DFT results

* As1 In1 Sr1 in P3m1: PET-OMat-S (machine-learned potential) atomic volume 30.8 Å³/atom
* Fe1 S1 in P4/nmm, +1% [100] uniaxial strain: r2SCAN meta-GGA density of states within about 0.2 eV of the Fermi energy 0.447 states/eV per atom, Fermi velocity averaged over the Fermi surface 3.563 10⁵ m/s
* MgCd2Zn2S5 in Imm2: HSE06 hybrid DFT formation energy per atom -1.00 eV/atom
* Sc2CH2 in P-3m1, lattice parameters set to Sc2CF2 values: r²SCAN+D3(BJ) (remark: without LO-TO splitting) highest optical phonon frequency at Γ 982 cm-1